Computed values

platinum boride PtB (I4/mmm)
functional: r2SCAN
bare plasma frequency ω_pl: 3.63 eV
RMS Fermi velocity: 8.87 ×10⁵ m/s
resistivity–mean free path product (ρλ): 35.1 ×10⁻¹⁶ Ω m²
minimum unscreened plasma frequency: 2.54 eV
plasma frequency along the direction where it is highest: 4.06 eV
figure of merit ρλ along the optimal transport axis: 29.5 ×10⁻¹⁶ Ω m²

Hf8Al intermetallic (I4/mmm)
functional: r2SCAN
bare plasma frequency ω_pl: 2.99 eV
RMS Fermi velocity: 3.00 ×10⁵ m/s
resistivity–mean free path product (ρλ): 18.0 ×10⁻¹⁶ Ω m²
minimum unscreened plasma frequency: 2.95 eV
plasma frequency along the direction where it is highest: 3.06 eV
figure of merit ρλ along the optimal transport axis: 17.4 ×10⁻¹⁶ Ω m²

calcium cobalt copper germanide Ca2CoCu3Ge4 (P-4m2)
functional: r2SCAN
bare plasma frequency ω_pl: 3.62 eV
RMS Fermi velocity: 4.81 ×10⁵ m/s
resistivity–mean free path product (ρλ): 20.9 ×10⁻¹⁶ Ω m²
minimum unscreened plasma frequency: 2.14 eV
plasma frequency along the direction where it is highest: 4.17 eV
figure of merit ρλ along the optimal transport axis: 16.5 ×10⁻¹⁶ Ω m²

CuGaAl intermetallic (F-43m)
functional: r2SCAN
bare plasma frequency ω_pl: 8.48 eV
RMS Fermi velocity: 13.0 ×10⁵ m/s
resistivity–mean free path product (ρλ): 9.10 ×10⁻¹⁶ Ω m²

yttrium zinc silicide Y2Zn2Si3 (Cmcm)
functional: r2SCAN
bare plasma frequency ω_pl: 2.16 eV
RMS Fermi velocity: 4.72 ×10⁵ m/s
resistivity–mean free path product (ρλ): 53.6 ×10⁻¹⁶ Ω m²
minimum unscreened plasma frequency: 1.90 eV
plasma frequency along the direction where it is highest: 2.37 eV
figure of merit ρλ along the optimal transport axis: 44.2 ×10⁻¹⁶ Ω m²

rubidium uranium neptunium sulfide Rb3U2NpS6 (C2/m)
functional: r2SCAN+rVV10
bare plasma frequency ω_pl: 0.69 eV
RMS Fermi velocity: 2.28 ×10⁵ m/s
resistivity–mean free path product (ρλ): 283 ×10⁻¹⁶ Ω m²
minimum unscreened plasma frequency: 0.30 eV
plasma frequency along the direction where it is highest: 0.83 eV
figure of merit ρλ along the optimal transport axis: 194 ×10⁻¹⁶ Ω m²

scandium hafnium aluminum carbide ScHf2AlC (P4/mmm)
functional: r2SCAN
bare plasma frequency ω_pl: 3.95 eV
RMS Fermi velocity: 5.10 ×10⁵ m/s
resistivity–mean free path product (ρλ): 16.2 ×10⁻¹⁶ Ω m²
minimum unscreened plasma frequency: 3.90 eV
plasma frequency along the direction where it is highest: 4.04 eV
figure of merit ρλ along the optimal transport axis: 15.6 ×10⁻¹⁶ Ω m²

calcium palladium silicide Ca2Pd2Si (C2/c)
functional: r2SCAN
bare plasma frequency ω_pl: 3.42 eV
RMS Fermi velocity: 4.29 ×10⁵ m/s
resistivity–mean free path product (ρλ): 19.9 ×10⁻¹⁶ Ω m²
minimum unscreened plasma frequency: 2.01 eV
plasma frequency along the direction where it is highest: 5.16 eV
figure of merit ρλ along the optimal transport axis: 9.72 ×10⁻¹⁶ Ω m²

YSc3Al8 intermetallic (R3m)
functional: r2SCAN
bare plasma frequency ω_pl: 3.71 eV
RMS Fermi velocity: 4.16 ×10⁵ m/s
resistivity–mean free path product (ρλ): 16.0 ×10⁻¹⁶ Ω m²
minimum unscreened plasma frequency: 3.59 eV
plasma frequency along the direction where it is highest: 3.76 eV
figure of merit ρλ along the optimal transport axis: 15.5 ×10⁻¹⁶ Ω m²

Nb3Au intermetallic (P4/mmm)
functional: r2SCAN
bare plasma frequency ω_pl: 5.12 eV
RMS Fermi velocity: 4.67 ×10⁵ m/s
resistivity–mean free path product (ρλ): 9.24 ×10⁻¹⁶ Ω m²
minimum unscreened plasma frequency: 4.93 eV
plasma frequency along the direction where it is highest: 5.48 eV
figure of merit ρλ along the optimal transport axis: 8.29 ×10⁻¹⁶ Ω m²

Ti2Ir3In (P4/mmm)
functional: r2SCAN
bare plasma frequency ω_pl: 4.16 eV
RMS Fermi velocity: 4.40 ×10⁵ m/s
resistivity–mean free path product (ρλ): 14.4 ×10⁻¹⁶ Ω m²
minimum unscreened plasma frequency: 4.01 eV
plasma frequency along the direction where it is highest: 4.43 eV
figure of merit ρλ along the optimal transport axis: 13.3 ×10⁻¹⁶ Ω m²

Zr4IrZn3 intermetallic (Pmmm)
functional: r2SCAN
bare plasma frequency ω_pl: 3.16 eV
RMS Fermi velocity: 3.59 ×10⁵ m/s
resistivity–mean free path product (ρλ): 18.9 ×10⁻¹⁶ Ω m²
minimum unscreened plasma frequency: 2.72 eV
plasma frequency along the direction where it is highest: 3.87 eV
figure of merit ρλ along the optimal transport axis: 13.6 ×10⁻¹⁶ Ω m²